Simulation summary

crystal  space group  functional  result
Ga2Ir3La  P6/mmm, hexagonal  DFT-r2SCAN  lowest plasmon frequency 13.31 eV
Ni2SiTa3  Fd-3m, cubic  DFT-r2SCAN  lowest plasmon frequency 19.26 eV
rock-salt CTa  -  DFT-r2SCAN  lowest plasmon frequency 11.77 eV
CuLaPt  P63/mmc, hexagonal  DFT-r2SCAN  lowest plasmon frequency 7.20 eV
InPdTb  P-62m, hexagonal  DFT-r2SCAN  lowest plasmon frequency 12.11 eV; spectral extent of optical hyperbolicity 0.00 eV
CoNiAl2  P4/mmm  DFT-r2SCAN  lowest plasmon frequency 18.40 eV; LSPR quality factor −ε′/ε″ (λ = 633 nm) 0.05
C2GaZr3  P63/mmc, hexagonal  DFT-r2SCAN  lowest plasmon frequency 17.30 eV; spectral extent of optical hyperbolicity 0.00 eV
Ba3Ge16Rh4  I4/mmm, tetragonal  DFT-r2SCAN  lowest plasmon frequency 13.32 eV; spectral extent of optical hyperbolicity 0.00 eV
Be22W  Fd-3m, cubic  DFT-r2SCAN  lowest plasmon frequency 19.79 eV
SrCaNiZn  R3m  r2SCAN+rVV10  lowest plasmon frequency 4.24 eV; width of the transparency window above the plasmon 0.00 eV
P6Pd20Y3  Fm-3m, cubic  DFT-r2SCAN  lowest plasmon frequency 16.53 eV
P3Pd  Im-3, cubic  DFT-r2SCAN  lowest plasmon frequency 19.00 eV
Ag4Ba3Ca  P4/mmm, tetragonal  DFT-r2SCAN  lowest plasmon frequency 6.64 eV
Ca2Pt4ZnSi3  P-4m2  DFT-r2SCAN  lowest plasmon frequency 15.00 eV
CaRh3Si2  Imma  DFT-r2SCAN  lowest plasmon frequency 18.41 eV
YIr3P  I4mm  DFT-r2SCAN  lowest plasmon frequency 17.20 eV
A15 SiV3  -  DFT-r2SCAN  lowest plasmon frequency 20.01 eV
B6Ta3V2  Cmmm, orthorhombic  DFT-r2SCAN  lowest plasmon frequency 23.01 eV; spectral extent of optical hyperbolicity 0.00 eV
L21 Co2GeMn  -  DFT-r2SCAN  lowest plasmon frequency 17.84 eV
AcOPRe  P4/nmm, tetragonal  DFT-r2SCAN  lowest plasmon frequency 12.20 eV
Co8Mn3Si5  Pm-3m, cubic  DFT-r2SCAN  lowest plasmon frequency 21.43 eV
GePt5  C2/m, monoclinic  DFT-r2SCAN  lowest plasmon frequency 23.60 eV
Mg3Pd  P63cm, hexagonal  DFT-r2SCAN  lowest plasmon frequency 11.19 eV
Au  R-3m, rhombohedral  DFT-r2SCAN  lowest plasmon frequency 21.88 eV; spectral extent of optical hyperbolicity 0.00 eV
H2Hf2Pd  I4/mmm, tetragonal  DFT-r2SCAN  lowest plasmon frequency 16.17 eV
Pt2RhSn  P4/mmm, tetragonal  DFT-r2SCAN  lowest plasmon frequency 19.18 eV
Cu3Ga  I4/mmm, tetragonal  DFT-r2SCAN  lowest plasmon frequency 15.31 eV; spectral extent of optical hyperbolicity 0.00 eV
Ag3AlSc4  P4/mmm, tetragonal  DFT-r2SCAN  lowest plasmon frequency 11.81 eV; spectral extent of optical hyperbolicity 0.00 eV
Ge5Te6  R-3m, rhombohedral  r2SCAN+rVV10  lowest plasmon frequency 16.80 eV; spectral extent of optical hyperbolicity 0.00 eV
Nb6RhTa  Amm2, orthorhombic  DFT-r2SCAN  lowest plasmon frequency 11.68 eV; spectral extent of optical hyperbolicity 0.00 eV
GaMoTi2  P4/mmm, tetragonal  DFT-r2SCAN  lowest plasmon frequency 15.32 eV; spectral extent of optical hyperbolicity 0.00 eV
BiCTi3  Cmcm, orthorhombic  DFT-r2SCAN  lowest plasmon frequency 16.76 eV; spectral extent of optical hyperbolicity 0.00 eV